[G₀W₀@r2SCAN, before the exciton] caesium hexafluoronickelate(IV) (Cs2NiF6) (Fm-3m, no. 225): calculated E_g (G0W0, no excitonic correction) = 5.93 eV
[G₀W₀@r2SCAN, before the exciton] Li2BeSiO4 (Pc): calculated E_g (G0W0, no excitonic correction) = 9.79 eV
[G₀W₀@r2SCAN, before the exciton] PbInF7 (P21, no. 4): calculated E_g (G0W0, no excitonic correction) = 5.60 eV